| Formula | Symmetry | Case | Functional | Remark | Surface energy per unit area [J m-2] |
|---|---|---|---|---|---|
| Nb₂TaO₆(101) surface | No. 113 | - | DFT-r2SCAN | - | 1.37 |
| CuNi₂Si(112) surface | No. 139 | nonmagnetic calculation | DFT-PBEsol | - | 1.73 |
| W₃TaZn₄Ba₈O₂₄(221) surface | No. 221 | - | DFT-r2SCAN | - | 1.06 |
| MoZr₄Ge₃(001) surface | No. 140 | - | DFT-r2SCAN | - | 1.84 |
| Cu₂BaTe₂(001) surface | No. 139 | alternative termination | DFT-r2SCAN | may be polar | 1.09 |
| AcBaSiO₃N(001) surface | No. 14 | - | DFT-r2SCAN | - | 1.03 |
| KXe34Cl | P-6m2 | (11-23) surface | r²SCAN+rVV10 | perhaps lowered by a distortion | 0.09 |
| Ti2MoSi | F-43m | (100) surface | DFT-r2SCAN | - | 1.99 |
| VAlO₃(011̄2) surface | No. 148 | - | DFT-r2SCAN | - | 1.57 |
| Sn₁₅MoGe₁₆Si₃₁As(100) surface | No. 1 | - | DFT-r2SCAN | - | 1.09 |
| In2PbP2 | P63/mmc | (10-10) surface | r²SCAN+rVV10 | - | 0.70 |
| OsAs₄(111) surface | No. 14 | - | r²SCAN+rVV10 | - | 1.11 |
| Ba3Ge(PF6)8 | C2 | (001) surface | r²SCAN+rVV10 | - | 0.19 |
| AcSCl(301) surface | No. 62 | - | r²SCAN+rVV10 | - | 0.56 |
| RhNiYbAs₂(101) surface | No. 129 | nonmagnetic calculation | DFT-r2SCAN | - | 1.06 |
| orthorhombic TiYO₃(100) surface | - | - | DFT-r2SCAN | - | 1.44 |
| TaTi₂O₆(110) surface | No. 136 | - | DFT-r2SCAN | - | 0.75 |
| Sc₂AgNaO₄(011̄3) surface | No. 164 | - | r²SCAN+rVV10 | - | 1.19 |
| SnGe₄Si₅(101) surface | No. 82 | - | DFT-r2SCAN | may be polar | 1.28 |
| silver tetrachloroaluminate (AgAlCl₄) | No. 65 | (131) face | DFT-r2SCAN | - | 0.11 |
| Zr₃MgC₂N₂(001) surface | No. 115 | - | DFT-r2SCAN | - | 1.43 |
| AlMg₂SrN₃(100) surface | No. 58 | - | DFT-r2SCAN | - | 1.19 |
| Li₂Sr₄O₁₀(101̄) surface | No. 14 | - | DFT-r2SCAN | - | 0.56 |
| Hf2CN | P63/mmc | (10-12) surface | DFT-r2SCAN | - | 2.29 |
| spinel cadmium thioaluminate(311) surface | No. 227 | - | r²SCAN+rVV10 | - | 0.77 |
| AlInSb₂(101) surface | No. 122 | - | DFT-r2SCAN | - | 0.65 |
| Ga₄ZnPt₄Si₃(210) surface | No. 215 | - | DFT-r2SCAN | - | 1.28 |
| E-type gadolinium pyrosilicate(310) surface | No. 62 | - | DFT-r2SCAN | - | 1.22 |
| AlFeAc₂O₆(112̄0) surface | No. 148 | - | r²SCAN+U | - | 1.37 |
| As₁₅Te₂S₁₆Br₁₅(102) surface | No. 1 | - | r²SCAN+rVV10 | may be polar | 0.33 |
| NiCo₂W₂TaB₃(120) surface | No. 62 | nonmagnetic calculation | DFT-r2SCAN | - | 3.55 |
| AlTc₂Ti(311) surface | No. 225 | - | DFT-r2SCAN | - | 2.24 |